Simulation summary

InSc₃Li₄Te₈ (C2/m) by r2SCAN → alloy formation enthalpy from the Pnnm parent compounds LiScTe₂ and LiInTe₂ 7.663 meV atom⁻¹
InScLi₂Te₄ (Fdd2) by HSE06 → alloy formation enthalpy from the Pnnm parent compounds LiScTe₂ and LiInTe₂ 13.54 meV atom⁻¹